Computed values

[DFT-r2SCAN] TiPI in P3m1, Se substituting for P, 1 in 9: net spin magnetization integrated over the cell = 1 μ_B, maximum local spin moment = 0.163 μ_B
[r2SCAN+rVV10] zinc chromite (ZnCr2O4) in I4_1/amd, neutral oxygen vacancy (V_O), simulation box of 28 atoms: net spin magnetization integrated over the cell = 0.000 μ_B, maximum local spin moment = 2.440 μ_B
[DFT (LDA)] ordered CuIn0.5Ga0.5Se2 in I-4, nickel at the copper position (Ni_Cu) (site 1 of 2), 1 in every 8 substituted: net spin magnetization integrated over the cell = 1.071 μ_B, maximum local spin moment = 0.610 μ_B
[DFT-r2SCAN] Na3BN2 in P2_1/c, neutral boron interstitial (B_i), simulation box of 24 atoms: net spin magnetization integrated over the cell = 1 μ_B, maximum local spin moment = 0.162 μ_B
[DFT-PBE] sinoite (disilicon dinitride oxide), neutral nitrogen vacancy (V_N), simulation box of 30 atoms: net spin magnetization integrated over the cell = 1 μ_B, maximum local spin moment = 0.171 μ_B
[RPBE] HfGe2SiO8 in P2, neutral germanium vacancy (V_Ge) (site 2 of 2), simulation box of 24 atoms: net spin magnetization integrated over the cell = 4 μ_B, maximum local spin moment = 0.695 μ_B
[DFT-PBEsol] Cd2MgS3 in P3m1, arsenic at the sulfur position (As_S) (next to 1 Cd and 3 Mg), 1 in every 12 substituted: net spin magnetization integrated over the cell = 0.998 μ_B, maximum local spin moment = 0.289 μ_B
[r2SCAN+D4] silica (SiO2) in C2, silver at the silicon position (Ag_Si) (site 2 of 3), 1 in every 8 substituted: net spin magnetization integrated over the cell = 1 μ_B, maximum local spin moment = 0.207 μ_B